DFT results

[PET-MAD-S 1.6 (machine-learned potential)] NaIn2ClBr2 [I4/mmm]: wavenumber of the lowest-lying optical phonon at the Brillouin zone centre (negative if imaginary) = -68.30 1/cm